HSE06 on r²SCAN+rVV10 geometries predicts that Hf$_{0.5}$Zr$_{0.5}$O$_2$ in the tetragonal P42/nmc phase (film constrained in plane to the (011) net of the polar phase, biaxially strained by -1%, own lowest-energy orientation, alloy modeled by one Hf$_{16}$Zr$_{16}$O$_{64}$ SQS) (remark: the same calculation in r2SCAN+rVV10 missed its lab check) has an energy relative to the polar Pca21 film of 49.1 meV per formula unit. r²SCAN gives ZrO2 in Pca21 (polar orthorhombic structure, axes b < c < a, in shear on (110) along [001], other stresses relaxed) a distance between the Zr-O neighbours that the load stretches most (at 0% shear strain) of 2.267 Å, a distance between the Zr-O neighbours that the load stretches most (at 1.4% shear strain) of 2.285 Å, a distance between the Zr-O neighbours that the load stretches most (at 3.5% shear strain) of 2.319 Å, a distance between the Zr-O neighbours that the load stretches most (at 5.2% shear strain) of 2.357 Å, a distance between the Zr-O neighbours that the load stretches most (at 6.1% shear strain) of 2.382 Å and a distance between the Zr-O neighbours that the load stretches most (at 7% shear strain) of 2.412 Å. HSE06 gives V$_{\mathrm{As}}$-Ga$_{\mathrm{As}}$ in zincblende GaAs (charge 0, spin 1/2, about C1 symmetry, nucleus: Ga with 4 Ga at 2.41 to 2.58 Å, part of the defect and with the most spin) (remark: the isotropic part lacks core polarization) a principal ⁶⁹Ga hyperfine value (smallest in size) of 88.7 MHz, a principal ⁶⁹Ga hyperfine value (middle in size) of -126 MHz and a principal ⁶⁹Ga hyperfine value (largest in size) of -133 MHz. HSE06 predicts that Mn$_{\mathrm{Ga}}$-Ge$_{\mathrm{Ga}}$ in alpha-GaN (charge 0, spin 5/2, about C1 symmetry, nucleus: Ga with 4 N at 1.91 to 1.96 Å, 3.18 Å from the atom with the most spin, the higher in isotropic coupling's size of 2 such) (remark: the isotropic part lacks core polarization) has an isotropic ⁶⁹Ga hyperfine coupling a of 8.80 MHz and an axial ⁶⁹Ga hyperfine coupling b (A∥ = a + 2b) of 0.65 MHz.